Calculated properties

Calculations on a surface Ni atom (bonded to 3 Si, and to N of the adsorbate; level with the adsorbate-free surface's top heavy atom) beside reacted NO (split into N (on Ni and Si) and O (on Si)) on bare NiSi(010), in the setting Pnma, whose b is the shortest axis (coverage 0.89 per nm²) with r²SCAN+rVV10 (remark: the thin slab distorts; the surface is metastable, as it has a lower form; other products may be lower) yield a smallest bond length d(Ni–Si) of 2.24 Å, a largest bonded Ni–Si distance of 2.30 Å and a surface–adsorbate Ni–N bond length of 1.98 Å.